First-principles data

tetragonal MoRuN (space group P4/nmm, no. 129); r2SCAN; resistivity times mean free path, ρλ (along c) 15.38 10⁻¹⁶ Ω m²
trigonal Mo2TaC2N (space group P-3m1, no. 164), lattice parameters set to Hf2TaC2N values; r2SCAN; resistivity times mean free path, ρλ (along c) 14.90 10⁻¹⁶ Ω m²
tetragonal CaRu2P2 (space group I4/mmm, no. 139); PBEsol; resistivity times mean free path, ρλ (along c) 13.32 10⁻¹⁶ Ω m²
NbSiAs (space group P4/nmm), -1.2% biaxial strain in the (001) plane; PBEsol; resistivity times mean free path, ρλ (along c) 67.57 10⁻¹⁶ Ω m²; energy relative to the unstrained cell 5.360 meV/atom; mean in-plane stress, positive in tension -4.604 GPa